DFT results

crystal & space group & case & functional & conduction band minimum below the vacuum level [eV] \\
\hline
chalcopyrite CuGaS2 & I-42d & (110) surface, ending in CuGaS2 over CuGaS2, from the bulk band edges & r²SCAN & 4.1 \\
HgCdO2(31-1) surface & C2/m & top layer O, then HgCd, from the bulk band edges & HSE & 4.1 \\
AgIn5Te8(001) surface & P-42m & top layer a half layer of Ag, then 2 Te, from the bulk band edges & HSE & 4.4 \\
AuSb2F12(100) surface & P-1 & top layer F, then 2 F, from the bulk band edges & r²SCAN+rVV10 & 7.8 \\
GdTi2O5 & Pbam & (101) surface, ending in Ti over GdO2, pattern: 1 of 2 that end so, from the bulk band edges & r²SCAN+U & 2.4 \\
V2Fe3Ge2 & R3m & (10-11) surface, ending in half a plane of Ge over Fe, V, Fe, Ge and Fe, from the bulk band edges & HSE & 3.7 \\
Gd2Ti4O11(001) surface & C2/c & top layer 2 O, then GdTiO, from the bulk band edges & HSE & 2.7 \\
Cd2Zn2TeSe3(11-1) surface & C2 & top layer ZnSe, then CdSe, from the bulk band edges & HSE & 4.2 \\
Sr2SnVO6(001) surface & P21/c & top layer 2 O, then SnV, from the bulk band edges & HSE & 3.1 \\
AgNb2PS10 & C2/c & (100) surface, ending in S over Ag, from the bulk band edges & HSE & 3.6 \\
cubic Zn2Ti3O8(110) surface & - & top layer a half layer of Ti2O4, then 2 O, from the bulk band edges & r²SCAN & 5.0 \\
K2NiZr2F12·6H2O & P21/c & (001) surface, ending in H over 2 F, from the bulk band edges & HSE & 2.0 \\
HgBeS2(110) surface & Pna21 & top layer Hg, then S, from the bulk band edges & HSE & 4.0 \\
C10H12MnN2O6(110) surface & C2/c & top layer H (out of NH2), then H (out of CH), H (out of OH), C (out of C2H), C, H, H, CH (out of C2H), O (out of OH), C (out of CH), NH (out of NH2) and CO, from the bulk band edges & r²SCAN+rVV10 & 1.0 \\
Ba2Ag2CoO2Se2(001) surface & I4/mmm & top layer a half layer of Se, then Ba, from the bulk band edges & HSE & 3.3 \\
Ag2Ga2TeSe3(001) surface & C2 & top layer Se, then Ga, from the bulk band edges & r²SCAN+rVV10 & 4.8 \\
CaMg2Sb2(10-11) surface & P-3m1 & top layer Mg, then Sb, from the bulk band edges & HSE & 2.6 \\
BaRe2O8·H2O(001) surface & P-1 & top layer 2 H, then 2 O, from the bulk band edges & HSE & 2.5 \\
RuPSe(001) surface & P21/c & top layer P, then Se, from the bulk band edges & HSE & 4.8 \\
OsSbS(100) surface & P21/c & top layer S, then Os, from the bulk band edges & r²SCAN & 3.8 \\
MgGe2O5(100) surface & P-1 & top layer O, then Mg, from the bulk band edges & HSE & 4.2 \\
CaZrO3(10-11) surface & R-3c & top layer a half layer of CaO, then O, from the bulk band edges & HSE & 1.2 \\
C26H36Cd2N2S6(001) surface & P-1 & top layer H, then CH4 (out of CdCH6), C (out of CS) and CNH2, from the bulk band edges & r²SCAN+rVV10 & 1.1 \\
TiWO4(001) surface & P2/m & top layer O, then Ti, O, O, Ti, O, O and W, from the bulk band edges & r²SCAN+U & 5.2 \\